First-principles data

[r2SCAN with spin–orbit coupling] triclinic Cu2ZnSnSeS3 in P1 (remark: The undoped crystal's own electrons and holes change the coefficient by 10 μV/K or more up to 10¹⁹ per cm³ at 600 K and up to 10¹⁹ at 900 K, and the second set's often at heavier doping and lower temperature too. Those values, of which some even have their sign reversed, hang on the gap, and on giving electrons and holes the same relaxation time. r2SCAN usually makes a gap too narrow. HSE06 gives these bands a gap of 1.16 eV): intrinsic σ/τ along the most conductive axis at 300 K = 0.0011 ×10¹⁸ per Ω m s, intrinsic σ/τ along the most conductive axis at 600 K = 0.12 ×10¹⁸ per Ω m s, intrinsic σ/τ along the most conductive axis at 900 K = 0.70 ×10¹⁸ per Ω m s, undoped σ/τ along the second-best conducting axis at 300 K = 0.00091 ×10¹⁸ per Ω m s, undoped σ/τ along the second-best conducting axis at 600 K = 0.11 ×10¹⁸ per Ω m s, undoped σ/τ along the second-best conducting axis at 900 K = 0.64 ×10¹⁸ per Ω m s